Simulation summary

Task: estimate the r2SCAN result for rhombohedral Ba2AgCu (space group R3m) ((11-20) in-plane biaxial strain of -3%).
Answer: lowest optical phonon at the zone centre (negative if imaginary) 43.42 cm⁻¹

Task: estimate the r2SCAN result for Cd3ZnSe4 (space group P-4m2).
Answer: electron effective mass 0.10 electron masses